First-principles data

According to r²SCAN-D4//ωB97X-D3(BJ), the gas-phase dissociation MoEt → Mo + C2H5 (remark: not checked against measurements) has a BDE at 0 K of 1.74 eV.